B2GP-PLYP-D3(BJ)//ωB97X-D3(BJ) gives the gas-phase dissociative electron attachment e⁻ + PMe2(NHMe) → PMe2 + NHMe⁻ (remark: not checked against measurements) a thermochemical threshold E_th(0 K) of 2.78 eV.
rev-vdW-DF2 gives H2O/Au(111), clean surface (associative (non-dissociative) adsorption at 0.86 nm⁻²) (remark: the same calculation in r2SCAN+rVV10 missed its lab check; the real surface's reconstruction is left out) an electronic adsorption energy ΔE_ads, exothermic negative of -0.24 eV.
r²SCAN ΔSCF predicts that an O atom (of a hydroxyl; neighbours In at 2.12 Å (which has 6 O), In at 2.20 Å (6 O), In at 2.38 Å (6 O); H at 0.984 Å; 0.98 Å from the defect) at interstitial H (charge +1; as a hydroxyl; nearest metals In at 2.7 Å, In at 2.7 Å, In at 2.8 Å, In at 3.0 Å and In at 3.1 Å) in amorphous multicomponent oxide with In, Ga and Zn cations in a mole ratio of 4:1:1 (remark: a learned potential made the glass; the structure isn't a minimum in HSE06; includes a lasting rearrangement of the glass; without the cell's charged background, about 0.2 eV higher per unit of positive charge) has an oxygen 1s core-level binding energy minus its mean value in the film without defects of 1.44 eV.
ωB97M-V/SMD//B3LYP-D4 with no outer waters and a literature proton hydration energy predicts that the dissociation of [Ag(C2H3N3)(H2O)2]⁺ into [Ag(C2H2N3)(H2O)], H2O and H⁺ in water (ligand, in any protonation state: 1,2,4-triazole) (remark: this method missed its lab check; the method's mean absolute error on like measurements is 4.1 log units) has a pKa value at 25 °C of 6.4 and a standard Gibbs free energy of reaction at 25 °C of 36.7 kJ/mol.
RPBE-D3//r²SCAN+rVV10 predicts that SiMe3(OH) adsorbed on Si0.5Ge0.5(100)-(2×1), with one H on each dimer atom (associative (non-dissociative) adsorption at 0.82 nm⁻²) (remark: not checked against measurements; one random arrangement of the alloy) has an electronic adsorption energy ΔE_ads, exothermic negative of -0.39 eV.
RPBE//r²SCAN+rVV10 predicts that the etch reaction HfO2(s) + 4 CF3COOH(g) → Hf(CF3COO)4(g) + 2 H2O(g) of periodic bulk crystal of HfO2 [P21/c] (remark: only r2SCAN+rVV10 has a lab check's verdict) has a net reaction energy per atom removed of 0.32 eV.
DFT-PBEsol gives Re-doped Σ19 (116)[1-10] symmetric tilt grain boundary in bcc Mo (A = 0.61 nm² per solute) (remark: the same calculation in r2SCAN missed its lab check) a segregation energy at the most stable site, relative to a substitutional site in bulk Mo (negative = favorable segregation) of -0.48 eV.
scalar-relativistic r²SCAN predicts that the selenium–zirconium neutral-atom pair in isolation (spin-polarized (unrestricted), lowest state found) has a number of excess majority-spin electrons at a distance of 1.3 Å of 4, a number of excess majority-spin electrons at a distance of 1.4 Å of 4, a number of excess majority-spin electrons at a distance of 1.5 Å of 2, a number of excess majority-spin electrons at a distance of 1.6 Å of 2, a number of excess majority-spin electrons at a distance of 1.8 Å of 2 and a number of excess majority-spin electrons at a distance of 2 Å of 2.